With r2SCAN, we obtain for Si on the Ge site in Ge2Ni2Zr (space group I4/mmm, No. 139) (1 out of 10) a substitution energy of -0.68 eV.
Calculations on GaY9Zn2 (space group Cmmm, No. 65) with AM05 (remark: doubtful: it includes the strain energy of another functional's geometry) yield an E_form of -0.19 eV/atom.
Calculations on a (010) slab of C3SiTa3Ti (space group Cm, No. 8) (4.6 Å thin film) with HSE06 yield a D(E) averaged from about 0.2 eV below to about 0.2 eV above E_F of 0.330 states/eV per atom.
With PBEsol, we obtain for a (10-11) slab of CCr2Pd2 (space group R-3m, No. 166) (4.8 Å thin film) a magnetic moment of 0.35 μB/atom.